{"formula": "Si2H6 adsorbed on Mo(110) precovered with 8.9 Cl per nm²", "case": "1.12 nm² cell", "xc": "RPBE//rev-vdW-DF2", "remark": "a rough estimate, and no saddle", "energy for the molecule to squeeze through the adlayer, with the gas-phase molecule as zero [eV]": 1.73}
{"formula": "Al(CH3)3 on Cp-covered NiAl(110) (mixed Al/Ni termination, initially 3.7 Cp ligands per nm²)", "case": "1.64 nm² of surface per periodic cell", "xc": "rev-vdW-DF2", "remark": "a rough estimate, and no saddle", "energy for the molecule to squeeze through the adlayer, with the gas-phase molecule as zero [eV]": 0.31}
{"formula": "SiH4 adsorbed on Ir(111) precovered with 3.1 acac per nm²", "case": "1.61 nm² cell, acac: acetylacetonate", "xc": "optB88-vdW//rev-vdW-DF2", "remark": "the layer has a lower arrangement that the search missed; the search may have missed a lower arrangement of the layer; a rough estimate, and no saddle", "energy for the molecule to squeeze through the adlayer, with the gas-phase molecule as zero [eV]": 0.23}